* an SnS-type monolayer of SnS, at -2% biaxial strain, uniform polarization reversal at fixed lattice, s is the path length over all atoms: r2SCAN+rVV10 (remark: not checked against measurements) E_rel at s = 0.12 Å (reference: s = 0) 14.8 meV per 4-atom cell, E_rel at s = 0.26 Å (reference: s = 0) 50.2 meV per 4-atom cell, E_rel at s = 0.38 Å (reference: s = 0) 63.7 meV per 4-atom cell, E_rel at s = 0.47 Å (reference: s = 0) 60.0 meV per 4-atom cell, E_rel at s = 0.6 Å (reference: s = 0) 54.1 meV per 4-atom cell